{"compound": "NiRhF6", "space_group": "R-3, rhombohedral", "system": "(0001) in-plane biaxial strain of -2.4%", "method": "MS0", "magnetic moment [Bohr magnetons per atom]": 0.38}
{"compound": "K2BeGeTe4", "space_group": "I-4, tetragonal", "method": "rSCAN", "conduction-band effective mass [m_e]": 2.93}
{"compound": "AgMn2GaTe4", "space_group": "I-42m", "system": "on the lattice of AgMn2InTe4", "method": "LDA", "theoretical lowest direct bandgap [eV]": 0.956}
{"compound": "CdHfN2", "space_group": "R-3m, rhombohedral", "method": "PBEsol", "heat of formation [eV/atom]": -0.83}